First-principles data

NdIr2Ge2 (P4/nmm) was studied in r²SCAN, where its CIE L* equals 76, its color coordinate a* equals -2, its color parameter b* equals 8 and its C* equals 8.